compound; space group; functional; result
tetragonal AlO₅Sr₂Y; P4/mmm, tetragonal; r2SCAN meta-GGA; net magnetic moment 0.00 μB/atom
ScCuGe; F-43m; the relaxation of a second structure type (r2SCAN); "calculated change of the functional's gap to the ZrBeSi-type form 0.00 eV; change of volume to the ZrBeSi-type form -4.3 %"
Ca3Rh4Sn13; Pm-3n; r2SCAN meta-GGA; formation energy -0.49 eV/atom
tetragonal Ba₂Sb; I4/mmm, tetragonal; r2SCAN+rVV10; volume 42.6 Å³/atom